DFT results

* cobalt monosilicide (CoSi) (P213), Fe incorporated on the Co sublattice (Fe_Co): PBEsol (remark: not checked against measurements; it's magnetic in only some functionals) formation energy relative to the most stable Fe site in the extreme Co-rich limit, where a native defect has zero formation energy 0.59 eV, formation energy relative to the most stable Fe site in the extreme Si-rich limit, where a native defect has zero formation energy 0.00 eV, E_f − E_f,min for Fe sites at mid-range chemical potentials 0.00 eV
* cobalt disilicide (CoSi2) (Fm-3m), Fe incorporated on the Co sublattice (Fe_Co): PBEsol (remark: not checked against measurements) formation energy relative to the most stable Fe site in the extreme Co-rich limit, where a native defect has zero formation energy 0.64 eV, formation energy relative to the most stable Fe site in the extreme Si-rich limit, where a native defect has zero formation energy 0.00 eV, E_f − E_f,min for Fe sites at mid-range chemical potentials 0.22 eV